Computed values

With DFT (PBE), we obtain for a neutral Sb-on-In antisite (site 2 of 3) in In3Al3As5Sb (space group Cm) (36-atom cell) a theoretical E_LUMO − E_HOMO of 0.000 eV.
With DFT (r2SCAN), we obtain for an O_i^× center in antifluorite Ir2P (calculated in a cell of 24 atoms) a maximum displacement of a host atom from its unrelaxed position of 0.052 Å.
Calculations on ordered K2Sn0.75Si0.25O3 (space group Pm) with DFT (LDA) yield a ΔE_f of -2.07 eV per atom.
Calculations on a (110) thin film of PbSe (thickness ≈ 15 Å, Sn substituted for the outermost Pb) with DFT (LDA) yield an E_vac − E_F of 4.94 eV.
With DFT (PBEsol), we obtain for the (11-20) surface of ordered Mg0.5Cd0.25Zn0.25O (space group R-3m) (film 6.1 angstroms in thickness) a surface energy γ of 1.65 J/m^2.
Calculations on the (010) surface of Ca4PAsI2 (space group C2/m) (6.5 Å film) with HSE06@PBE yield a theoretical band gap of 1.36 eV.
Calculations on a neutral Al vacancy (site 1 of 2) in Al3Sn (space group I4/mmm) (32-atom cell, Al-rich) with LAK (remark: doubtful: it includes the strain energy of another functional's geometry) yield a defect formation enthalpy ΔH_f of -0.39 eV.
With r2SCAN+D3(BJ), we obtain for ordered Hf0.5Zr0.375Ti0.125S2 (space group P-3m1) a ΔH_mix relative to HfZrS4 (P-3m1) and HfTiS4 (P-3m1) of 2.298 meV per atom.